According to r2SCAN meta-GGA, La4Ir (I41/amd) has an on-site magnetic moment m_La of 0.06 μ_B. At the r2SCAN meta-GGA level, La3Ni2Zn7 (R-3m) shows a CIELAB lightness L* of 84, a CIELAB a* of -2, a b* value of 3 and a CIE 1976 a,b chroma of 3.